[HSE12] Sc3Te4 (space group Pbam), Br at the Te position (4-fold site), substituted fraction x = 1/16: DOS near E_F (about ±0.4 eV) = 0.253 states/eV per atom
[r²SCAN] AlGa2B2P5 (space group Cm): mean atomic volume = 16.5 Å³ per atom
[r²SCAN] Mo8P5 (space group Pm), neutral P vacancy defect (site 3 of 5), 26-atom supercell, Mo-rich conditions: E_form = 1.71 eV
[PBEsol] Al2NiCuRh2 (space group Fmm2): DOS near E_F (about ±0.4 eV) = 0.663 states/eV per atom, enthalpy of mixing ΔH_mix from the Fmmm end members RhCuAl and RhNiAl = 19.15 meV/atom
[TASK] As2S2O (space group C2): electron band mass = 0.46 m_e
[PBEsol] Fe4PtPd2Ni3 (space group P4mm), (110) surface, 5.5 Å film: E_vac − E_F = 4.89 eV
[SevenNet-0 (machine-learned potential)] Zn3GeTe2F6 (space group C2): Hill shear modulus = 16.62 GPa, Hill Young's modulus E_H = 43.07 GPa, Hill-averaged Poisson ratio = 0.296
[HSE06] germanium(II) oxide (space group Imm2), freestanding sheet, 2L: theoretical direct band gap = 3.555 eV
[HSE06] VMoSe4 (space group Pmma), neutral Se-on-vanadium antisite defect, 24-atom simulation cell (remark: doubtful): net μ_spin per cell = 2.52 Bohr magnetons
[r²SCAN] In4ZnPd (101) surface (space group P4/mmm), 11.1 Å thick film: surface energy γ = 0.71 J m-2
[r2SCAN+SOC] In2PdIrMg4 (space group P-6m2), neutral Ir vacancy defect, 32-atom simulation cell: DOS near E_F (about ±0.4 eV) = 0.399 states/eV per atom
[PBE0] SnPbMg2S4 (space group P2/m): theoretical largest gap near E_F = 1.735 eV, theoretical HOMO-LUMO energy gap ΔE_HL = 1.735 eV
[PBEsol] NiMg (space group P63/mmc), neutral Ni vacancy defect, 36-atom simulation cell: DOS near E_F (about ±0.4 eV) = 0.736 states/eV per atom
[HISS] SnGe3O8 (space group C2), B substituting for Ge (site 2 of 2), 1 in 6 (remark: doubtful): theoretical largest gap near E_F = 3.096 eV
[PET-OMAD-S (machine-learned potential)] CaScCu2Ga2 (space group P-3m1): mean atomic volume = 18.1 Å³ per atom
[PBEsol] Fe2Na2OSe2 (space group I4/mmm): minimum optical phonon frequency ω_min at the Γ point (imaginary modes negative) = -54.81 cm⁻¹
[HISS+SOC] Ni2BaSi, thin film exposing the (100) face, around 10 angstroms thick, outermost barium swapped out for lanthanum: DOS near E_F (about ±0.2 eV) = 0.492 states/eV per atom
[PBEsol+SOC] TlKCl2 (space group Fm-3m): harmonic average of the effective mass of holes over crystal directions = 1.525 m_e
[HSE06] SnCu3 (space group P63/mmc), Hf at the Cu position, substituted fraction x = 1/18: DOS near E_F (about ±0.4 eV) = 0.224 states/eV per atom
[r²SCAN] TaMnCoGa (space group F-43m), Ni substituting for Co, 1 in 8: substitutional energy = 0.36 eV
[PBEsol] Ta2WMn, (100) film, about 9 Å thick ({110} on the underlying cubic axes), with Fe for the outermost Mn: DOS near E_F (about ±0.2 eV) = 0.839 states/eV per atom
[mBEEF] VMgO3 (space group Cmcm), Al at the Mg position, substituted fraction x = 1/6 (remark: doubtful: it includes the strain energy of another functional's geometry): substitutional energy = 0.47 eV
[optB88-vdW] Te2O3F2 (space group P-1), sheet, 2 layers: electron affinity χ = 3.80 eV
[HSE06] D019 Fe3Ge (space group P63/mmc), (10-10) surface, 13.1 Å film: theoretical bandgap = 0.00 eV